First-principles data

| Crystal | Symmetry | System | Theory | RPBE energy relative to the mixture of competing phases [meV per atom] |
|---|---|---|---|---|
| sodium titanium oxide NaTi₅O₄ | P3̄m1, #164 | compare: mixture | RPBE against the same mixture relaxed again | 22 |
| WB₆O₁₂ | R3̄, #148 | compare: mixture | RPBE against the same mixture relaxed again | 36 |
| chromium iron silicide Cr₁₇FeSi₃₆ | P4/mmm, #123 | compare: mixture | RPBE against the same mixture relaxed again | 15 |
| intermetallic TaAu₂ | I4/mmm, #139 | compare: mixture | RPBE against the same mixture relaxed again | 10 |
| zirconium tin carbide Zr₉Sn₃C₈ | R3̄m, #166 | compare: mixture | RPBE against the same mixture relaxed again | 91 |